Calculated properties

According to PBE, a Ti dopant on an In site (TiIn) in YInN2 in P4/mmm (substitution level 1/8) has a substitution energy E_sub of -3.5 eV.

At the PBE level, Li substituting for Zn (site 2 of 2) in Zn2InAl3O8 in Cm (1 in 4) shows a substitution energy E_sub of 0.5 eV.